*CH2CHC → *CHCHC + *H over Mo(321) | optB88-vdW//rev-vdW-DF2 (remark: not checked against measurements) | energy of reaction with all species adsorbed separately: -0.42 eV
bare tungsten(110), reaction HfCl4 → HfCl3* + Cl* at a full inhibitor layer of methanethiol (bound by MeSH → CH3S* + ½ H2; 8.1 per nm²), surface cell area 1.48 nm² | rev-vdW-DF2//r2SCAN+rVV10 (remark: not checked against measurements; a product has no bond to the surface, and might desorb; other bonds change too; the inhibitors move aside, over an unknown barrier) | ΔE_rxn (separated reactants → adsorbed products): -0.75 eV